Formula; System; Theory; Remark; Mean bond length of peroxide O bound to 2 cations (at the polarization's negative face) [Å]; Mean Bader charge of peroxide O bound to 2 cations (at the polarization's negative face) [e]; Mean bond length of peroxide O bound to 3 cations (at the polarization's negative face) [Å]; Mean Bader charge of peroxide O bound to 3 cations (at the polarization's negative face) [e]
unsupported (111) nanosheet comprising 5 cationic layers of orthorhombic Pca21-HfO₂; polar c axis, 4 O adsorbed as peroxide per 45 Å² cell on each surface; r2SCAN+rVV10; "not checked against measurements; the relaxation didn't fully converge; without spin, though a triplet is lower in r2SCAN+rVV10"; 2.16; -0.70; 2.27; -0.74